{"formula": "(110)-oriented chalcopyrite Ga2AsSb surface", "case": "4.2-Å-thick slab", "xc": "TASK", "electron affinity (EA) [eV]": 3.26}